Computed values

HSE06 hybrid DFT run on CoB in P-6m2 finished: density of states within about 0.2 eV of the Fermi level = 0.170 states/eV per atom, mean Fermi velocity = 3.373 10⁵ m/s
r2SCAN meta-GGA run on CuNbMo14 in Cmmm, at 4 GPa finished: lattice constant a = 6.277 Å, lattice constant b = 8.869 Å, lattice constant c = 8.848 Å, density = 10.11 g/cm³, mean distance to the nearest neighbour = 2.692 Å, shortest distance from Mo to its first shell of neighbours = 2.680 Å
HSE06+D3(BJ) run on ZrPt3S4Se4 in P3m1, at 1 GPa finished: density of states within about 0.4 eV of the Fermi level = 0.076 states/eV per atom
HSE06+BSE run on magnesium telluride (MgTe) in P4_2/mnm, uniaxial [100] strain of -1% finished: reflectance at 589 nm = 21.58 %, refractive index at 589 nm = 2.735
HSE06 hybrid DFT run on BaMg2AsBi in Cm, 61% unlike-species pairs, Cm ordering finished: volume = 30.4 Å³ per atom
BEEF-vdW run on RbCuGe2 in P4_2/mmc finished: volume = 49.3 Å³ per atom
WC run on AuAsSe in P2_1/m, at 4.5 GPa (remark: doubtful) finished: density of states within about 0.2 eV of the Fermi level = 0.369 states/eV per atom
GGA-PBEsol run on Bi2Si3O9 in P6_3/m, +2.4% strain along [1-100], no Poisson relaxation finished: hole mass (harmonic mean over directions) = 2.205 m_e, energy relative to the unstrained cell = 2.711 meV/atom, uniaxial stress, positive in tension = 2.951 GPa
HSE06 hybrid DFT run on Li2Ba2BiSb in Imma, (001)-plane biaxial strain: -1% finished: longest distance from Bi to its first shell of neighbours = 2.978 Å, strain normal to the (001) plane = 0.877 %
MACE-MPA-0 (machine-learned potential) run on Mg2Be2Zn3S7 in Cm finished: energy of formation = -1.02 eV per atom
HSE06 hybrid DFT run on L12 titanium trialuminide in Pm-3m, uniaxial [110] strain of -3% finished: density of states within about 0.2 eV of the Fermi level = 0.439 states/eV per atom, mean Fermi velocity = 6.434 10⁵ m/s, energy relative to the unstrained cell = 8.408 meV/atom, uniaxial stress, positive in tension = -6.551 GPa
HSE06 hybrid DFT run on Ba2TaPt4Si3 in P-4m2 finished: density of states within about 0.2 eV of the Fermi level = 0.452 states/eV per atom
r2SCAN meta-GGA run on GeMg3O4 in R-3m finished: energy of formation = -2.36 eV per atom
PBEsol+DMFT run on SrNi2Ga2 in Fddd finished: largest lasting moment of a d shell in the paramagnet = 0.055 μB, largest instantaneous moment of a d shell = 0.966 μB, mass enhancement of the quasiparticles = 1.168
r2SCAN meta-GGA run on Co2Cu in P-3m1 finished: net moment = 1.18 μB per atom
GGA-PBEsol run on NaAg2AlF6 in Fm-3m finished: mean electron mass = 0.46 electron masses
MACE-MPA-0 (machine-learned potential) run on RuCu2Al4 in Cmmm finished: volume = 14.6 Å³ per atom
r2SCAN meta-GGA run on BaFePdP2 in F222 finished: density of states within about 0.4 eV of the Fermi level = 0.505 states/eV per atom, shear modulus (Hill average) = 37.55 GPa, Young's modulus (Hill average) = 95.89 GPa, highest zone-centre vibration of the computed cell = 353.7 cm⁻¹, largest spin moment on one atom = 2.710 μB, Poisson's ratio (Hill average) = 0.277
r2SCAN meta-GGA run on GaSeF in P6_3mc finished: lowest optical phonon at the zone centre (negative if imaginary) = -47.23 cm⁻¹
GGA-PBEsol run on Y4AsSb2Se in Imma, 46% unlike-species pairs, Imma ordering finished: energy of formation = -1.48 eV per atom
GGA-PBEsol run on FePt2Zn in Pmmm, 120° magnetic spiral finished: mean distance to the nearest neighbour = 2.650 Å
MACE-MPA-0+D3(BJ) (machine-learned potential) run on CaHfSiGeO7 in P1 finished: energy of formation = -3.05 eV per atom
MACE-MPA-0 (machine-learned potential) run on Co2NiAg3 in P3m1 (remark: without LO-TO splitting) finished: top optical phonon = 233 cm⁻¹
OFR2 run on Co3Si in P6_3/mmc finished: density of states within about 0.2 eV of the Fermi level = 1.267 states/eV per atom, spin polarisation near the Fermi level = -70.18 %, largest spin moment on one atom = 1.123 μB